Computed values

According to rev-vdW-DF2, TlLuHgSe3 (P-1) has a volume per atom of 27.8 A^3/atom.
At the the RPA on formation and cohesion (on PBEsol's orbitals) level, aluminum antimonide (AlSb) shows an E_f (RPA) of -0.29 eV per atom and a RPA cohesive energy of 3.24 eV per atom. In experiments on AlSb (F-43m), the formation enthalpy is -50.2 kJ/mol (cubic, 298 K) and the cohesive energy is 3.6 eV per atom.